First-principles data

gaseous Si(GeH3)(OMe)3 (name: (germyl)trimethoxysilane) was studied in ωB97M-V//ωB97X-D3(BJ) (remark: the ion is at best metastable), where its Si 3p contribution to the orbital occupied by the extra electron at the optimized anion geometry equals 25 %, its Ge 4p contribution to the orbital occupied by the extra electron at the optimized anion geometry equals 15 %, its Si 3s contribution to the orbital occupied by the extra electron at the optimized anion geometry equals 15 %, its H 1s contribution to the orbital occupied by the extra electron at the optimized anion geometry equals 14 %, its Ge 4s contribution to the orbital occupied by the extra electron at the optimized anion geometry equals 10 % and its O 2p contribution to the orbital occupied by the extra electron at the optimized anion geometry equals 8 %.

Within ωB97M-V//ωB97X-D3(BJ), gaseous SnMe3(SiCl3) (name: trimethyl(trichlorosilyl)tin) is found to have a Si 3p contribution to the orbital occupied by the extra electron at the optimized anion geometry of 24 %, a Cl 3p contribution to the orbital occupied by the extra electron at the optimized anion geometry of 17 %, a Si 3s contribution to the orbital occupied by the extra electron at the optimized anion geometry of 16 %, a Sn 5p contribution to the orbital occupied by the extra electron at the optimized anion geometry of 12 %, a Sn 5s contribution to the orbital occupied by the extra electron at the optimized anion geometry of 10 % and a C 2p contribution to the orbital occupied by the extra electron at the optimized anion geometry of 8 %.

Within ωB97M-V//ωB97X-D3(BJ), gaseous SiH(NCO) (name: hydrido(isocyanato)silicon) is found to have a Si 3p contribution to the orbital occupied by the extra electron at the optimized anion geometry of 91 % and an rms radius of the added electron's orbital at the anion equilibrium geometry of 2.1 angstrom.

gaseous SiMe2Cl2 (name: dichlorodimethylsilane) was studied in ωB97M-V//ωB97X-D3(BJ) (remark: the ion is at best metastable), where its Si 3p contribution to the orbital occupied by the extra electron at the optimized anion geometry equals 40 %, its Cl 3p contribution to the orbital occupied by the extra electron at the optimized anion geometry equals 26 %, its Si 3s contribution to the orbital occupied by the extra electron at the optimized anion geometry equals 20 %, its proportion of the additional electron's orbital in the relaxed negative ion not described by the free atoms' occupied shells equals 4 % and its rms radius of the added electron's orbital at the anion equilibrium geometry equals 2.1 angstrom.

Within ωB97M-V//ωB97X-D3(BJ), gaseous SiMe2(CF3) (name: dimethyl(trifluoromethyl)silicon) is found to have a Si 3p contribution to the orbital occupied by the extra electron at the optimized anion geometry of 60 %, a Si 3s contribution to the orbital occupied by the extra electron at the optimized anion geometry of 21 %, a H 1s contribution to the orbital occupied by the extra electron at the optimized anion geometry of 6 %, a C 2p contribution to the orbital occupied by the extra electron at the optimized anion geometry of 6 % and an rms radius of the added electron's orbital at the anion equilibrium geometry of 1.8 angstrom.

Within ωB97M-V//ωB97X-D3(BJ), gaseous SiEt(OMe) (name: ethyl(methoxo)silicon) is found to have a Si 3p contribution to the orbital occupied by the extra electron at the optimized anion geometry of 84 %, an O 2p contribution to the orbital occupied by the extra electron at the optimized anion geometry of 6 %, a proportion of the additional electron's orbital in the relaxed negative ion not described by the free atoms' occupied shells of 5 % and an rms radius of the added electron's orbital at the anion equilibrium geometry of 2.4 angstrom.

gaseous SiI2 (name: diiodosilylene) was studied in ωB97M-V//ωB97X-D3(BJ), where its Si 3p contribution to the orbital occupied by the extra electron at the optimized anion geometry equals 81 %, its I 5p contribution to the orbital occupied by the extra electron at the optimized anion geometry equals 16 % and its rms radius of the added electron's orbital at the anion equilibrium geometry equals 2.1 angstrom.

Within ωB97M-V//ωB97X-D3(BJ), gaseous Si(SiH3)2 (name: bis(silyl)silicon) is found to have a Si 3p contribution to the orbital occupied by the extra electron at the optimized anion geometry of 86 %, a H 1s contribution to the orbital occupied by the extra electron at the optimized anion geometry of 11 % and an rms radius of the added electron's orbital at the anion equilibrium geometry of 2.0 angstrom.

gaseous SiCl2 (name: silicon dichloride) was studied in ωB97M-V//ωB97X-D3(BJ), where its Si 3p contribution to the orbital occupied by the extra electron at the optimized anion geometry equals 84 %, its Cl 3p contribution to the orbital occupied by the extra electron at the optimized anion geometry equals 13 % and its rms radius of the added electron's orbital at the anion equilibrium geometry equals 2.0 angstrom.

gaseous SiH(NiPr2) (name: (diisopropylamido)hydridosilicon) was studied in ωB97M-V//ωB97X-D3(BJ) (remark: more diffuse functions might bind the anion more), where its Si 3p contribution to the orbital occupied by the extra electron at the optimized anion geometry equals 82 %, its N 2p contribution to the orbital occupied by the extra electron at the optimized anion geometry equals 11 %, its proportion of the additional electron's orbital in the relaxed negative ion not described by the free atoms' occupied shells equals 6 % and its rms radius of the added electron's orbital at the anion equilibrium geometry equals 2.4 angstrom.

Within ωB97M-V//ωB97X-D3(BJ), gaseous Si(NMe2)3 (name: tris(dimethylamido)silicon) is found to have a Si 3p contribution to the orbital occupied by the extra electron at the optimized anion geometry of 45 %, a Si 3s contribution to the orbital occupied by the extra electron at the optimized anion geometry of 21 %, a N 2p contribution to the orbital occupied by the extra electron at the optimized anion geometry of 20 %, a H 1s contribution to the orbital occupied by the extra electron at the optimized anion geometry of 5 %, a C 2p contribution to the orbital occupied by the extra electron at the optimized anion geometry of 4 % and an rms radius of the added electron's orbital at the anion equilibrium geometry of 2.0 angstrom.

gaseous SiCpMe2 (name: (cyclopentadienyl)dimethylsilicon) was studied in ωB97M-V//ωB97X-D3(BJ), where its Si 3p contribution to the orbital occupied by the extra electron at the optimized anion geometry equals 58 %, its Si 3s contribution to the orbital occupied by the extra electron at the optimized anion geometry equals 20 %, its C 2p contribution to the orbital occupied by the extra electron at the optimized anion geometry equals 12 %, its H 1s contribution to the orbital occupied by the extra electron at the optimized anion geometry equals 6 % and its rms radius of the added electron's orbital at the anion equilibrium geometry equals 2.0 angstrom.

gaseous SiCl(OSiH3) (name: chloro(siloxo)silicon) was studied in ωB97M-V//ωB97X-D3(BJ), where its Si 3p contribution to the orbital occupied by the extra electron at the optimized anion geometry equals 86 %, its O 2p contribution to the orbital occupied by the extra electron at the optimized anion geometry equals 6 %, its Cl 3p contribution to the orbital occupied by the extra electron at the optimized anion geometry equals 5 % and its rms radius of the added electron's orbital at the anion equilibrium geometry equals 2.0 angstrom.

gaseous SiO (name: silicon monoxide) was studied in ωB97M-V//ωB97X-D3(BJ) (remark: more diffuse functions might bind the anion more), where its Si 3p contribution to the orbital occupied by the extra electron at the optimized anion geometry equals 75 %, its O 2p contribution to the orbital occupied by the extra electron at the optimized anion geometry equals 13 %, its proportion of the additional electron's orbital in the relaxed negative ion not described by the free atoms' occupied shells equals 12 % and its rms radius of the added electron's orbital at the anion equilibrium geometry equals 2.5 angstrom.

gaseous Si(OMe)2(OEt) (name: ethoxodimethoxosilicon) was studied in ωB97M-V//ωB97X-D3(BJ), where its Si 3p contribution to the orbital occupied by the extra electron at the optimized anion geometry equals 38 %, its Si 3s contribution to the orbital occupied by the extra electron at the optimized anion geometry equals 30 %, its O 2p contribution to the orbital occupied by the extra electron at the optimized anion geometry equals 20 %, its C 2p contribution to the orbital occupied by the extra electron at the optimized anion geometry equals 4 % and its rms radius of the added electron's orbital at the anion equilibrium geometry equals 1.8 angstrom.

gaseous SiHCl (name: chlorosilylene) was studied in ωB97M-V//ωB97X-D3(BJ), where its Si 3p contribution to the orbital occupied by the extra electron at the optimized anion geometry equals 92 %, its Cl 3p contribution to the orbital occupied by the extra electron at the optimized anion geometry equals 7 % and its rms radius of the added electron's orbital at the anion equilibrium geometry equals 2.0 angstrom.

Within ωB97M-V//ωB97X-D3(BJ), gaseous SiEtF2 (name: ethyldifluorosilicon) is found to have a Si 3p contribution to the orbital occupied by the extra electron at the optimized anion geometry of 43 %, a Si 3s contribution to the orbital occupied by the extra electron at the optimized anion geometry of 26 %, a C 2p contribution to the orbital occupied by the extra electron at the optimized anion geometry of 12 %, a F 2p contribution to the orbital occupied by the extra electron at the optimized anion geometry of 9 %, a proportion of the additional electron's orbital in the relaxed negative ion not described by the free atoms' occupied shells of 5 % and an rms radius of the added electron's orbital at the anion equilibrium geometry of 1.8 angstrom.

Within ωB97M-V//ωB97X-D3(BJ), gaseous SiH3(NSi2H6) (name: trisilylamine (TSA)) (remark: the ion is at best metastable) is found to have a Si 3p contribution to the orbital occupied by the extra electron at the optimized anion geometry of 48 %, a H 1s contribution to the orbital occupied by the extra electron at the optimized anion geometry of 29 %, a Si 3s contribution to the orbital occupied by the extra electron at the optimized anion geometry of 12 %, a proportion of the additional electron's orbital in the relaxed negative ion not described by the free atoms' occupied shells of 7 % and an rms radius of the added electron's orbital at the anion equilibrium geometry of 2.2 angstrom.

Within ωB97M-V//ωB97X-D3(BJ), gaseous SiMe2(OH) (name: hydroxodimethylsilicon) is found to have a Si 3p contribution to the orbital occupied by the extra electron at the optimized anion geometry of 53 %, a Si 3s contribution to the orbital occupied by the extra electron at the optimized anion geometry of 21 %, a H 1s contribution to the orbital occupied by the extra electron at the optimized anion geometry of 7 %, an O 2p contribution to the orbital occupied by the extra electron at the optimized anion geometry of 6 %, a C 2p contribution to the orbital occupied by the extra electron at the optimized anion geometry of 5 % and a proportion of the additional electron's orbital in the relaxed negative ion not described by the free atoms' occupied shells of 6 %.

Within ωB97M-V//ωB97X-D3(BJ), gaseous SiH2=NH (name: silanimine) is found to have a Si 3p contribution to the orbital occupied by the extra electron at the optimized anion geometry of 44 %, a N 2p contribution to the orbital occupied by the extra electron at the optimized anion geometry of 31 %, a Si 3s contribution to the orbital occupied by the extra electron at the optimized anion geometry of 10 %, a H 1s contribution to the orbital occupied by the extra electron at the optimized anion geometry of 7 %, a proportion of the additional electron's orbital in the relaxed negative ion not described by the free atoms' occupied shells of 7 % and an rms radius of the added electron's orbital at the anion equilibrium geometry of 2.0 angstrom.

gaseous SiHI (name: iodosilylene) was studied in ωB97M-V//ωB97X-D3(BJ), where its Si 3p contribution to the orbital occupied by the extra electron at the optimized anion geometry equals 90 %, its I 5p contribution to the orbital occupied by the extra electron at the optimized anion geometry equals 8 % and its rms radius of the added electron's orbital at the anion equilibrium geometry equals 2.0 angstrom.

Within ωB97M-V//ωB97X-D3(BJ), gaseous Te(SiMe3)2 (name: bis(trimethylsilyl)tellurium) (remark: the ion is at best metastable) is found to have a Si 3p contribution to the orbital occupied by the extra electron at the optimized anion geometry of 34 %, a Te 5p contribution to the orbital occupied by the extra electron at the optimized anion geometry of 31 %, a Si 3s contribution to the orbital occupied by the extra electron at the optimized anion geometry of 16 %, a H 1s contribution to the orbital occupied by the extra electron at the optimized anion geometry of 6 %, a C 2p contribution to the orbital occupied by the extra electron at the optimized anion geometry of 6 % and a proportion of the additional electron's orbital in the relaxed negative ion not described by the free atoms' occupied shells of 5 %.

gaseous Si(NCO)3 (name: tris(isocyanato)silicon) was studied in ωB97M-V//ωB97X-D3(BJ), where its Si 3p contribution to the orbital occupied by the extra electron at the optimized anion geometry equals 37 %, its Si 3s contribution to the orbital occupied by the extra electron at the optimized anion geometry equals 32 %, its N 2p contribution to the orbital occupied by the extra electron at the optimized anion geometry equals 13 %, its O 2p contribution to the orbital occupied by the extra electron at the optimized anion geometry equals 8 %, its C 2p contribution to the orbital occupied by the extra electron at the optimized anion geometry equals 5 % and its rms radius of the added electron's orbital at the anion equilibrium geometry equals 2.0 angstrom.

gaseous Si(OtBu)3 (name: tris(tert-butoxo)silicon) was studied in ωB97M-V//ωB97X-D3(BJ), where its Si 3p contribution to the orbital occupied by the extra electron at the optimized anion geometry equals 37 %, its Si 3s contribution to the orbital occupied by the extra electron at the optimized anion geometry equals 30 %, its O 2p contribution to the orbital occupied by the extra electron at the optimized anion geometry equals 21 %, its C 2p contribution to the orbital occupied by the extra electron at the optimized anion geometry equals 6 % and its rms radius of the added electron's orbital at the anion equilibrium geometry equals 1.9 angstrom.

Within ωB97M-V//ωB97X-D3(BJ), gaseous Si2 (name: disilicon) is found to have a Si 3p contribution to the orbital occupied by the extra electron at the optimized anion geometry of 98 % and an rms radius of the added electron's orbital at the anion equilibrium geometry of 2.0 angstrom.

gaseous SiH(OEt) (name: ethoxohydridosilicon) was studied in ωB97M-V//ωB97X-D3(BJ), where its Si 3p contribution to the orbital occupied by the extra electron at the optimized anion geometry equals 88 %, its O 2p contribution to the orbital occupied by the extra electron at the optimized anion geometry equals 7 %, its proportion of the additional electron's orbital in the relaxed negative ion not described by the free atoms' occupied shells equals 5 % and its rms radius of the added electron's orbital at the anion equilibrium geometry equals 2.3 angstrom.

Within ωB97M-V//ωB97X-D3(BJ), gaseous SiH3(CF3) (name: (trifluoromethyl)silane) (remark: the ion is at best metastable) is found to have a Si 3p contribution to the orbital occupied by the extra electron at the optimized anion geometry of 47 %, a H 1s contribution to the orbital occupied by the extra electron at the optimized anion geometry of 17 %, a Si 3s contribution to the orbital occupied by the extra electron at the optimized anion geometry of 12 %, a C 2s contribution to the orbital occupied by the extra electron at the optimized anion geometry of 7 %, a C 2p contribution to the orbital occupied by the extra electron at the optimized anion geometry of 6 % and a proportion of the additional electron's orbital in the relaxed negative ion not described by the free atoms' occupied shells of 7 %.

gaseous SiF(NH2)2 (name: diamidofluorosilicon) was studied in ωB97M-V//ωB97X-D3(BJ), where its Si 3p contribution to the orbital occupied by the extra electron at the optimized anion geometry equals 44 %, its Si 3s contribution to the orbital occupied by the extra electron at the optimized anion geometry equals 30 %, its H 1s contribution to the orbital occupied by the extra electron at the optimized anion geometry equals 7 %, its N 2p contribution to the orbital occupied by the extra electron at the optimized anion geometry equals 6 %, its F 2p contribution to the orbital occupied by the extra electron at the optimized anion geometry equals 6 % and its proportion of the additional electron's orbital in the relaxed negative ion not described by the free atoms' occupied shells equals 5 %.

Within ωB97M-V//ωB97X-D3(BJ), gaseous Si(vinyl) (name: vinylsilicon) is found to have a Si 3p contribution to the orbital occupied by the extra electron at the optimized anion geometry of 96 % and an rms radius of the added electron's orbital at the anion equilibrium geometry of 2.0 angstrom.

gaseous SiEt2Cl2 (name: dichlorodiethylsilane) was studied in ωB97M-V//ωB97X-D3(BJ) (remark: the ion is at best metastable), where its Si 3p contribution to the orbital occupied by the extra electron at the optimized anion geometry equals 41 %, its Cl 3p contribution to the orbital occupied by the extra electron at the optimized anion geometry equals 26 %, its Si 3s contribution to the orbital occupied by the extra electron at the optimized anion geometry equals 20 %, its proportion of the additional electron's orbital in the relaxed negative ion not described by the free atoms' occupied shells equals 4 % and its rms radius of the added electron's orbital at the anion equilibrium geometry equals 2.1 angstrom.

gaseous Si(O)MeF (name: fluoro(methyl)oxosilicon) was studied in ωB97M-V//ωB97X-D3(BJ), where its Si 3p contribution to the orbital occupied by the extra electron at the optimized anion geometry equals 32 %, its Si 3s contribution to the orbital occupied by the extra electron at the optimized anion geometry equals 21 %, its O 2p contribution to the orbital occupied by the extra electron at the optimized anion geometry equals 18 %, its C 2p contribution to the orbital occupied by the extra electron at the optimized anion geometry equals 5 %, its F 2p contribution to the orbital occupied by the extra electron at the optimized anion geometry equals 4 % and its proportion of the additional electron's orbital in the relaxed negative ion not described by the free atoms' occupied shells equals 13 %.

Within ωB97M-V//ωB97X-D3(BJ), gaseous SiCl2(NHtBu) (name: (tert-butylamido)dichlorosilicon) is found to have a Si 3p contribution to the orbital occupied by the extra electron at the optimized anion geometry of 32 %, a Si 3s contribution to the orbital occupied by the extra electron at the optimized anion geometry of 30 %, a Cl 3p contribution to the orbital occupied by the extra electron at the optimized anion geometry of 23 %, a N 2p contribution to the orbital occupied by the extra electron at the optimized anion geometry of 6 % and an rms radius of the added electron's orbital at the anion equilibrium geometry of 2.0 angstrom.